DFT results

At the HSE06 (partly with r2SCAN force constants) + T-matrix and Boltzmann transport level, interstitial Mg in zinc-blende BP [F-43m] (charge +2, no free-carrier scattering, 1e20 defects/cm³) (remark: the same calculation in r2SCAN missed its lab check on dopants that give free carriers; from a small supercell, whose images affect the defect strongly) shows a lattice thermal conductivity reduction at room temperature of 51 % and a 300 K thermal resistivity rise due to defects of 1.9 m K/kW. At the RPBE//rev-vdW-DF2 level, CH2 bound to the Si-terminated (210) face of HfSi (unit cell with b < c < a) (remark: the same calculation in rev-vdW-DF2 missed its lab check) shows a formation energy relative to CH4(g) and H2(g) of 1.07 eV.